crystal; symmetry; functional; cohesive energy by AFQMC [eV per atom]; share of the cohesive energy that comes from correlation [%]
RbSeS4; P-1; AFQMC on cohesion (with the RPA's size correction); 2.925; 59
vacancy-ordered double perovskite potassium chlorostannate; Fm-3m, no. 225; AFQMC on cohesion (with the RPA's size correction); 3.22; 33.2
AlLiSeS; Pmm2, no. 25; AFQMC on cohesion (with the RPA's size correction); 4.08; 31
KRbS; Pnma, no. 62; AFQMC on cohesion (with the RPA's size correction); 2.79; 37
sodium aluminum dioxide; Fd-3m, no. 227; AFQMC on cohesion (with the RPA's size correction); 5.11; 31.2
BaSrYBiO6; F-43m; AFQMC on cohesion (with the RPA's size correction); 5.356; 42
GaCd2CuSe4; I-42m, no. 121; AFQMC on cohesion (with the RPA's size correction); 3.069; 43
Mg2Sn2As3P; C2; AFQMC on cohesion (with the RPA's size correction); 3.195; 48